Calculations on intermetallic RhPd2Sn (space group P4/mmm) with DFT-HSE06 yield a softest optical mode frequency at q = 0 (negative if unstable) of 113.5 cm⁻¹.
Calculations on intermetallic HfRuCoGa (space group F-43m) with OFR2 yield a ΔH_f of -0.57 eV/atom.